## bare TiO2 anatase (101) surface, surface Ti atom (bonded to 5 O, and to Cl of the adsorbate; 0.8 Å below the adsorbate-free surface's top heavy atom) beside intact adsorbed HCl, coverage 0.86 per nm²
HSE06 ΔSCF on r²SCAN+rVV10 geometries results
remark: its lab check passed, but had no case like this; less sure for a transition metal in a compound
core-level Ti 2p3/2 binding-energy shift (relative to the substrate's own line): -0.09 eV